Calculated properties

* monoclinic HfO₂, S–C defect pair (SO–CO), charge -2, on the O site with 4 Hf at 2.14 to 2.25 Å and the O site with 3 Hf at 2.04 to 2.14 Å, atom: Hf with 1 C at 2.09 Å, 5 O at 2.12 to 2.27 Å and 1 S at 2.39 Å, 2.1 Å from the defect: r²SCAN ground-state q_Bader(Hf) 2.39 e, change in Hf Bader charge relative to the perfect crystal -0.26 e
* low-cristobalite SiO₂ (101) facet terminated by single silanols at 4.9/nm², Hf atom (in C6H18HfN3; bonded to 3 N, and to 2 O of the surface) of the adsorbed product of the step O-Hf(NEtMe)3* + NH3 → O-Hf(NH2)(NEtMe)2* + HNEtMe (earlier: Hf(NEtMe)4 binds at O-H and loses NEtMe as HNEtMe), adsorption density 0.61 nm⁻²: r²SCAN on r²SCAN+rVV10 geometries (remark: the product may have lower forms) Bader atomic charge q(Hf) in the electronic ground state 2.44 e, Bader charge on Hf in the core-hole state, including the charge of the hole 2.48 e, extra electrons in the adsorbate's Bader volumes with the core hole relative to the ground state (overestimate of charge transfer) 0.22
* ordered Hf₀.₅Zr₀.₅O₂ [Pc], vacant O site (VO), polar orthorhombic phase, Hf and Zr in alternate (001) planes, charge 0, on the O site with 2 Hf at 2.12 to 2.24 Å and 2 Zr at 2.15 to 2.26 Å, atom: Hf with 6 O at 2.05 to 2.22 Å, 2.1 Å from the defect: r²SCAN (remark: the vacancy's electrons may be shared out unevenly) ground-state q_Bader(Hf) 2.39 e, change in Hf Bader charge relative to the perfect crystal -0.27 e
* TiN(001)–amorphous HfO₂–TiN(001) junction with O added at an areal density of 5.2 nm⁻², Hf atom (bonded to 6 O at 2.03 to 2.38 Å and 1 Cl at 2.64 Å; bonded to the added Cl; 3.5 Å into the amorphous HfO2 from the electrode's outer plane) at interstitial Cl (2.3 Å into the amorphous HfO2 from the electrode's outer plane) in a stack: r²SCAN (remark: one small model of the interface; the stack has a lower, rebuilt form; includes a wider rearrangement of the stack) net atomic charge of Hf from Bader analysis of the ground state 2.70 e, electron gain Δn at the core-hole site (bands within ~1 eV of EF) 0.20